DFT results

monoclinic Pb2Cd2RbCs3 (Pm, monoclinic), neutral Pb vacancy (VPb) (site 2 of 2), 32-atom supercell, referenced to the pure elements
functional: LDA
remark: doubtful: it includes the strain energy of another functional's geometry
defect formation enthalpy ΔHf: 1.90 eV